Computed values

compound & space group & case & method & remark & result \\
\hline
ThSiS & I4/mmm & - & r2SCAN & - & total DOS at the Fermi energy calculated with SOC 0.16 per eV per atom \\
MgMnP2O7 & C2 & - & r2SCAN+U & - & net magnetic moment μ 0.00 μB/atom \\
ZnMnIn$_{4}$S$_{8}$ & Cm & - & r2SCAN+rVV10 and PBEsol+U & - & electronic contribution to the dielectric constant 6.76; ionic dielectric constant 4.20; refraction index 2.60; refractive index anisotropy (Δn) 0.032; below-gap reflectance 0.197; electronic polarizability volume 50.8 Å³ per formula unit \\
Na$_{2}$ZnSi$_{2}$O$_{6}$ & Fdd2 & - & r2SCAN & signs depend on the cell's orientation & electronic contribution to the Pockels coefficient r$_{23}$ -0.02 pm/V; electronic contribution to the Pockels coefficient r$_{13}$ 0.10 pm/V; electronic contribution to the Pockels coefficient r$_{42}$ -0.02 pm/V; electronic contribution to the Pockels coefficient r$_{33}$ -0.12 pm/V; electronic contribution to the Pockels coefficient r$_{51}$ 0.10 pm/V \\
NaTlAc$_{2}$Te$_{4}$ & P2/m & - & r2SCAN+rVV10 & - & vibrational Helmholtz energy A$_{vib}$ at 50 K 13 meV atom⁻¹; vibrational Helmholtz energy A$_{vib}$ at 100 K 3 meV atom⁻¹; vibrational Helmholtz energy A$_{vib}$ at 200 K -32 meV atom⁻¹; vibrational Helmholtz energy A$_{vib}$ at 298 K -79 meV atom⁻¹; vibrational Helmholtz energy A$_{vib}$ at 600 K -269 meV atom⁻¹; vibrational Helmholtz energy A$_{vib}$ at 1000 K -581 meV atom⁻¹ \\
NiCoRhO$_{4}$ & P4$_{1}$22 & - & r2SCAN+U & - & local magnetic moment on Ni -1.58 μ_B; local magnetic moment on Co 2.53 μ_B; local magnetic moment on Rh 0.41 μ_B \\
Ag$_{2}$GaBSe$_{4}$ & I$\bar{4}$ & - & r2SCAN & signs depend on the cell's orientation & electronic contribution to the Pockels coefficient r$_{41}$ -2.18 pm/V; electronic contribution to the Pockels coefficient r$_{63}$ -2.08 pm/V; electronic contribution to the Pockels coefficient r$_{51}$ 2.17 pm/V; electronic contribution to the Pockels coefficient r$_{13}$ 2.07 pm/V \\
chalcopyrite CuGaTe$_{2}$ & I$\bar{4}$2d & negative charge carriers (e⁻) & HSE06+SOC & - & Seebeck coefficient α for a doping density of 1e+18/cm³ at 300 K -308 uV/K; Seebeck coefficient α for a doping density of 1e+19/cm³ at 300 K -182 uV/K; Seebeck coefficient α for a doping density of 1e+20/cm³ at 300 K -94 uV/K; Seebeck coefficient α for a doping density of 1e+21/cm³ at 300 K -44 uV/K \\
Zn2CoTeO6 & C2/c & - & r2SCAN+U & - & net magnetic moment μ 0.00 μB/atom \\
K$_{2}$S$_{3}$ & Cmc2$_{1}$ & - & r2SCAN+rVV10 and r2SCAN & - & largest longitudinal piezoelectric stress constant 0.13 C/m2; maximum longitudinal piezoelectric coefficient d$_{33}$* 3.8 pC/N; max. shear d coefficient 11.1 pC/N; magnitude of the hydrostatic piezoelectric strain constant 2.6 pC/N; piezoelectric voltage constant g$_{33}$ maximized over crystal orientation 61.7 mV m/N; maximum thickness-mode electromechanical coupling coefficient k_t² 0.6 % \\
BaNi2P4 & Immm & - & r2SCAN & - & intraband plasma frequency Ω$_{p}$ 3.5 eV; root-mean-square Fermi velocity 0.55 ×10⁶ m/s; density of states at the Fermi level for both spins 0.27 per eV per atom; electron–phonon mass-enhancement parameter λ 0.28; λ$_{tr}$ 0.27; λ$_{tr}$-weighted median phonon energy 28 meV \\
RhSbS & Pca2$_{1}$ & at 300 K & r2SCAN & - & median heat-carrier MFP 130 nm; median group velocity of heat-carrying phonons 2.9 km/s; median heat-carrier lifetime 38 ps \\
MgBeSn$_{2}$P$_{4}$ & I$\bar{4}$ & - & r2SCAN & - & effective LO phonon energy ħω_LO 44 meV \\
Ag$_{2}$Al$_{2}$TeSe$_{3}$ & C2 & - & r2SCAN and r2SCAN+rVV10 & - & largest linear electro-optic coefficient 3.53 pm/V; largest EO figure of merit n³r 59.5 pm/V; maximum electro-optic figure of merit n³r/ε (ε along the field) 6.73 pm/V \\
LuBi$_{2}$O$_{4}$I & P4/mmm & - & r2SCAN+SOC & - & electrical conductivity per relaxation time σ/τ of the undoped material at 900 K 0.0018 ×10¹⁸ per Ω m s \\
YP$_{3}$O$_{9}$ & Cc & p-type conduction & r2SCAN+SOC & The holes are so heavy that they may hop rather than move in bands, which the calculation assumes & maximum PF/τ at 300 K 7.2 ×10¹⁰ W/(m K² s); maximum PF/τ at 600 K 7.1 ×10¹⁰ W/(m K² s); maximum PF/τ at 900 K 6.5 ×10¹⁰ W/(m K² s) \\
cubic CaTa$_{2}$O$_{6}$ & - & negative charge carriers (e⁻) & r2SCAN+SOC & - & Seebeck coefficient α for a doping density of 1e+18/cm³ at 900 K -684 uV/K; Seebeck coefficient α for a doping density of 1e+19/cm³ at 900 K -486 uV/K; Seebeck coefficient α for a doping density of 1e+20/cm³ at 900 K -293 uV/K; Seebeck coefficient α for a doping density of 1e+21/cm³ at 900 K -131 uV/K \\
chalcopyrite InGaP2 & I-42d & at 600 K & r2SCAN & - & lattice thermal conductivity (κ$_{l}$) along [100] 17 W/(m·K); κ$_{ph}$ ∥ b 17 W/(m·K); phonon thermal conductivity parallel to c 15 W/(m·K) \\
EuMnSbF & P4/nmm & - & r2SCAN & may be too low, without LO-TO splitting & maximum phonon wavenumber 269 1/cm \\
Ca$_{3}$Si$_{2}$O$_{7}$ & P2$_{1}$/c & at 300 K & r2SCAN & - & 50% thermal conductivity accumulation frequency 55 1/cm; 90% thermal conductivity accumulation frequency 247 1/cm \\
SrCaTeSe & R3m & - & r2SCAN+rVV10 and r2SCAN & - & dominant Raman mode frequency 211 1/cm; area percentage of the strongest Raman peak 51; scattering efficiency of the strongest Raman line 30 ×10⁻⁹ per cm per sr; combined scattering efficiency of all Raman-active modes 60 ×10⁻⁹ per cm per sr; average high-frequency dielectric constant ε$_{∞}$ 5.35 \\
V$_{2}$C & Pbcn & - & r2SCAN & - & V root mean square displacement (1D RMSD) at 298 K 0.057 Å; C root mean square displacement (1D RMSD) at 298 K 0.061 Å \\
Sr$_{3}$AlP$_{3}$ & Cmce & at 600 K & r2SCAN+rVV10 & - & frequency at which the normalised accumulated lattice thermal conductivity for 100 nm crystallites reaches 50% 46 1/cm; frequency at which the normalised accumulated lattice thermal conductivity for 100 nm crystallites reaches 90% 113 1/cm \\
Ta3SiC & Cmcm & - & r2SCAN & - & mean CLTE (1000 K) 6.7 10⁻⁶/K; mean CLTE (1300 K) 6.8 10⁻⁶/K \\